Calculated properties

At the r2SCAN+rVV10 level, HgIF (P21/m) shows an EFG tensor eigenvalue Vzz for Hg of 22.0 ×10²¹ V/m², a Hg quadrupolar asymmetry parameter ηQ of 0.25, an absolute value of the nuclear quadrupole coupling constant of mercury of 206 MHz and a frequency of the uppermost Hg NQR line of 104 MHz.
According to r2SCAN+rVV10, CsGdHgS3 (Cmcm) has an EFG tensor eigenvalue Vzz for Hg of -25.5 ×10²¹ V/m², a Hg quadrupolar asymmetry parameter ηQ of 0.17, an absolute value of the nuclear quadrupole coupling constant of mercury of 239 MHz and a frequency of the uppermost Hg NQR line of 120 MHz.